First-principles data

Pt2Pd2Sn [C2/m, #12]
functional: PET-OMat-S (machine-learned potential)
volume: 16.3 Å³/atom

ZrRh5Si [P4/mmm, #123], neutral Rh_Si defect, 28 atoms per supercell
functional: SCAN+rVV10
density of states within about 0.4 eV of the Fermi level: 0.902 states/eV per atom